Computed values

SrRuPdGe2 (I-4m2) by r2SCAN => product of resistivity and electron mean free path along the least favourable axis 23.0 ×10⁻¹⁶ Ω m²